Formula; Space group; Case; Theory; Remark; Result
trigonal Al2C2Cr3Zr; #156; Cr-site vanadium (site 1 of 3), substitution level 1/12; PBEsol; -; "lattice parameter along the a axis 2.936 Å; c lattice constant 13.15 Å; average nearest-neighbor distance at the 3-coordinate dopant site 1.982 Å; volume change per atom 0.701 %"
CoNiSi4; R-3m; In substituting for Si (10-fold site), 1 in 16; PBE; -; "lattice parameter along the a axis 3.851 Å; c lattice constant 18.86 Å; average nearest-neighbor distance at the 10-coordinate dopant site 2.640 Å; volume change per atom 3.672 %"
tetragonal O6SnSr2Zr; #87; Sr-site Pb, substitution level 1/6; PBEsol; -; "lattice parameter along the a axis 5.724 Å; c lattice constant 8.265 Å; average nearest-neighbor distance at the 8-coordinate dopant site 2.749 Å; volume change per atom 0.240 %"
cubic IrSi; #198; -; PBEsol; -; lattice parameter along the a axis 4.729 Å
orthorhombic ordered Ge0.2Si0.8C; #44; Si-site B (site 1 of 2), x_B = 25%; r2SCAN; -; "lattice parameter along the a axis 3.041 Å; cell parameter along the b axis 15.20 Å; c lattice constant 4.299 Å; average nearest-neighbor distance at the 4-coordinate dopant site 1.737 Å; volume change per atom -6.536 %"
hexagonal close-packed Os; -; substitutional Pt atom, substitution level 1/36; PBE; -; "lattice parameter along the a axis 2.755 Å; c lattice constant 4.352 Å; average nearest-neighbor distance at the 12-coordinate dopant site 2.751 Å; volume change per atom 0.208 %"
trigonal AlInNSb; #156; -; PBE; -; "lattice parameter along the a axis 3.940 Å; c lattice constant 6.609 Å; D_calc 5.188 g/cc; mean NN distance 2.175 Å; shortest interatomic contact 1.872 Å"
CuCrS2; R3m; Ni substituting for Cr, 1 in 7; PBEsol; doubtful; "lattice parameter along the a axis 3.454 Å; c lattice constant 18.05 Å; average nearest-neighbor distance at the 7-coordinate dopant site 2.411 Å; volume change per atom -0.829 %"
hexagonal N3Ta2Zr; #187; N-site Cl (site 3 of 4), x_Cl = 16.7%; PBEsol; -; "lattice parameter along the a axis 2.986 Å; c lattice constant 18.74 Å; average nearest-neighbor distance at the 6-coordinate dopant site 2.735 Å; volume change per atom 8.528 %"
orthorhombic Al2AsGa4P5; #25; Ga-site Cd (site 1 of 4), x_Cd = 25%; PBEsol; -; "lattice parameter along the a axis 3.877 Å; cell parameter along the b axis 3.879 Å; c lattice constant 16.99 Å; average nearest-neighbor distance at the 4-coordinate dopant site 2.539 Å; volume change per atom 3.232 %"
BrGe2P; -; Br-site S in a sheet, substitution level 1/8; PBE; -; "lattice parameter along the a axis 3.758 Å; cell parameter along the b axis 4.692 Å; thickness between the outermost atoms 8.652 Å; average nearest-neighbor distance at the 2-coordinate dopant site 2.310 Å; ΔA_atom/A_atom 1.114 %"
trigonal C2MoSi; #156; Si-site Al (site 2 of 2), substitution level 1/8; r2SCAN; -; "lattice parameter along the a axis 3.140 Å; c lattice constant 10.92 Å; average nearest-neighbor distance at the 4-coordinate dopant site 2.004 Å; volume change per atom 0.968 %"